DFT results

crystal & symmetry & system & method & result \\
\hline
Mg4W3O14 & P-1, no. 2 & - & r2SCAN+U & bulk modulus B 128 GPa \\
Mn8TaSi7N16 & I-4 & neutral N vacancy, N-rich & r2SCAN & E_f 2.74 eV \\